Computed values

1. HgZnTe2 in P-4m2, (110) surface: r²SCAN+rVV10 surface energy 0.37 J/m^2
2. Ga2Te3 in Cc, (021) face: r²SCAN+rVV10 surface energy 0.49 J/m^2
3. CaRhAl in Pnma, (102) surface: r2SCAN meta-GGA surface energy 1.05 J/m^2
4. La2Sn2O7 pyrochlore, (110) face: r2SCAN meta-GGA surface energy 1.86 J/m^2
5. KDySe4 in P4/nbm, (101) face: r²SCAN+rVV10 surface energy 0.61 J/m^2
6. ZrRu6P4 in P-6m2, (21-31) face: r2SCAN meta-GGA surface energy 2.21 J/m^2
7. La2Zr2O7 in Fd-3m, (331) face: r2SCAN meta-GGA surface energy 1.24 J/m^2
8. Y6P5 in C2/m, (10-1) face: r2SCAN meta-GGA surface energy 0.84 J/m^2
9. A15 Nb3Al in Pm-3n, (110) surface: r2SCAN meta-GGA surface energy 2.40 J/m^2
10. Hf3InO in Cmcm, (131) face: r2SCAN meta-GGA surface energy 1.70 J/m^2
11. Ge2Te3 in P-3m1, (01-11) face: r²SCAN+rVV10 surface energy 0.34 J/m^2
12. Th2PbC in R-3m, (10-11) face: r2SCAN meta-GGA surface energy 1.15 J/m^2
13. Cu2MgIn2S5 in C2, (31-2) face: r2SCAN meta-GGA (remark: may be polar) surface energy 0.60 J/m^2
14. double perovskite Ba2CaIrO6, (100) face: r2SCAN meta-GGA (remark: may be polar) surface energy 1.15 J/m^2
15. WMoSi4 in P4/mmm, (101) face: r2SCAN meta-GGA surface energy 2.32 J/m^2
16. Zr2Pd3P3 in Pnma, (101) surface: r2SCAN meta-GGA surface energy 1.37 J/m^2
17. MnSc2O4 in Fd-3m, (311) face: r2SCAN meta-GGA surface energy 1.50 J/m^2
18. K2Er2B2TeO10 in P21/c, (100) face: r2SCAN meta-GGA surface energy 0.80 J/m^2
19. AuSi in Pnma, (101) face: r2SCAN meta-GGA surface energy 0.74 J/m^2
20. Sn2GeSi in I-42d, (102) face: r2SCAN meta-GGA surface energy 0.95 J/m^2
21. CuGaSeS in I212121, (110) face: r2SCAN meta-GGA surface energy 0.47 J/m^2
22. RbCeTe2 in R-3m, (10-14) face: r²SCAN+rVV10 surface energy 0.38 J/m^2
23. Pr2Rh2Cu in Cmce, (011) surface: DFT (PBEsol) surface energy 1.37 J/m^2
24. PbZrO4 in P2/c, (100) surface: r²SCAN+rVV10 surface energy 1.62 J/m^2